| Formula | Case | Theory | Remark | Imaginary frequency of the transition state (magnitude, rigid slab) [cm⁻¹] |
|---|---|---|---|---|
| Ru(hfac)(ads) + O(ads) → Ru(ads) + CF3C(O)2CHC(CF3)O(ads) on Ru(0001) | hfac: hexafluoroacetylacetonate | rev-vdW-DF2 | the saddle is only one stage's, and another may be higher; the barrier may be far too high, as the path may not begin at the reactant's lowest pose; DFT didn't follow the whole path | 34 |